Calculated properties

We ran PBEsol on KLaZr₂O₆ in Amm2, No. 38 and found that its formation enthalpy is -3.31 eV atom⁻¹.

We ran rev-vdW-DF2 on Al₃B₄N₄P₃ in R3m, No. 160 and found that its electronic density of states near the Fermi level (within about 0.4 eV) is 0.092 states/eV per atom.

We ran r²SCAN on Ag₂ZnSiS₂Te₂ in C2, No. 5 and found that its crystallographic density Dx is 5.264 g/cm^3, its average nearest-neighbor distance is 2.376 angstrom, its a is 13.67 angstrom, its b lattice parameter is 5.645 angstrom, its c is 5.584 angstrom and its β (conventional cell) is 113.0 deg.

We ran HSE06+D3 on Sr₃Bi₂S₆ in R3̄m, No. 166 (constrained to the Sr₃Bi₂Se₆ lattice) and found that its average nearest-neighbor distance is 2.927 angstrom and its first-shell ⟨d⟩ at the S site is 2.980 angstrom.

When Ta₂PdSb₃ in P4̄m2, No. 115 is calculated with BLYP (remark: without LO-TO splitting), the highest phonon wavenumber at q = 0 (without LO–TO splitting) is 176 cm-1.

When CSe₂ in Pnma, No. 62 (external pressure of 8 GPa) is calculated with B1WC, the calculated Eg (direct) is 1.649 eV.

We ran r2SCAN+D3(BJ) on NbPt2SSe5 in P3m1 (at 2 GPa) and found that its ΔV/V0 is -5.065 %.

When Ti₃WAlCo in Amm2, No. 38 is calculated with r²SCAN, the atomic volume is 15.3 Å3/atom.

When Nb₄Al in Fmmm, No. 69 (uniaxial strain ∥ [001]: -0.75%) is calculated with SCAN+rVV10, the electronic density of states near the Fermi level (within about 0.2 eV) is 0.922 states/eV per atom.

When C₆H₄BCl₃N₂Te in C2/m, No. 12 is calculated with r2SCAN+D3(BJ)+SOC (remark: doubtful), the hole effective mass mh* harmonically averaged over directions is 1.619 m_e.

We ran LDA on Ga₃B₄N₄P₃ in R3m, No. 160 (external pressure of 4.5 GPa) and found that its electronic density of states near the Fermi level (within about 0.4 eV) is 0.099 states/eV per atom.

We ran PBEsol on LaPtGe2 in Cmcm and found that its atomic volume is 20.6 Å3/atom.

When tetragonal ZrO₂ (strained +2.25% in shear between [100] and [001]) is calculated with rigid-ion Morse (force field) (remark: doubtful), the E(ε) − E(0) is 1.932 meV/atom and the σ_shear is 2.492 GPa.

We ran WC on Sc₂BC₂ in I4/mmm, No. 139 (under biaxial strain of +1.5% in the (001) plane) and found that its electronic density of states near the Fermi level (within about 0.2 eV) is 0.381 states/eV per atom.

We ran LDA on CaPb₂O₅ in P1̄, No. 2 (remark: doubtful: it includes the strain energy of another functional's geometry) and found that its formation enthalpy is -1.68 eV atom⁻¹.

When CoZr₄N₅ in I4/m, No. 87 (ferromagnetic configuration) is calculated with LDA, the electronic density of states near the Fermi level (within about 0.4 eV) is 0.403 states/eV per atom, the spin polarization near the Fermi level is -31.27 % and the largest local spin magnetic moment μ_spin is 2.028 Bohr magnetons.

We ran rev-vdW-DF2 on CdSbO2F in P21/m (+1% uniaxial strain along [010]) and found that its calculated energy gap is 2.18 eV.

When Mg₃La₃RuPd₂ in P6̄2m, No. 189 is calculated with r2SCAN+rVV10, the electronic density of states near the Fermi level (within about 0.2 eV) is 0.665 states/eV per atom.

When MgLa3Fe in Pm-3m is calculated with r²SCAN, the formation enthalpy is 0.09 eV atom⁻¹.

We ran r²SCAN on RuNi₄Al₅ in P4/mmm, No. 123 (uniaxial strain ∥ [001]: -0.75%) and found that its electronic density of states near the Fermi level (within about 0.2 eV) is 0.466 states/eV per atom, its E(ε) − E(0) is 0.374 meV/atom and its uniaxial stress (tension positive) is -1.055 GPa.

We ran r2SCAN+D3(BJ) on GaAl2As3 in P3m1 (+3.6% biaxial strain in the (0001) plane) and found that its calculated energy gap is 0.94 eV.

When Rb₂SrCdAs₂ in P4̄m2, No. 115 is calculated with PBEsol, the formation enthalpy is -0.61 eV atom⁻¹.

We ran rev-vdW-DF2 on NiGe2F6 in C2/m and found that its atomic volume is 15.2 Å3/atom.

We ran r²SCAN on In₂BSbAs₂ in Imm2, No. 44 (+1% [100] uniaxial strain, lateral dimensions fixed) and found that its average nearest-neighbor distance is 2.470 angstrom, its shortest bond length from As to its first coordination sphere is 2.319 angstrom and its distance from arsenic to the furthest atom in its first coordination sphere is 2.613 angstrom.

We ran SevenNet-0 (machine-learned potential) on RuIrNi3Al5 in Cm and found that its incompressibility is 113 GPa.

We ran rev-vdW-DF2 on InGa7Te2Se6 in P3m1 (+1.6% biaxial strain in the (0001) plane) and found that its atomic volume is 27.6 Å3/atom.

We ran EAM (force field) on Fe₃Co₃Ni in I4mm, No. 107 (under biaxial strain of -2.4% in the (110) plane) and found that its E(ε) − E(0) is 5.040 meV/atom and its average in-plane stress (σxx + σyy)/2 (tensile > 0) is -3.364 GPa.

We ran PBEsol on InAl3N3As in Cm (on the lattice of InAl3N3P) and found that its incompressibility is 87 GPa.

We ran optB88-vdW on OsTlBr₆ in R3̄m, No. 166 and found that its largest local spin magnetic moment μ_spin is 1.615 Bohr magnetons.

When WCrPt₂ in Cmmm, No. 65 is calculated with r²SCAN (remark: not the ground state), the magnetic moment per atom is 0.67 Bohr magnetons per atom.

We ran HSE06 on CrIn2Se2S2 in Imma (spins alternating (110) planes) (remark: doubtful: it includes the strain energy of another functional's geometry) and found that its E − E(FM start) is 18.38 meV per Cr atom.

We ran HSEsol on Xe in Fmmm, No. 69 (remark: doubtful: it includes the strain energy of another functional's geometry) and found that its energy relative to hcp is 3.78 meV/atom.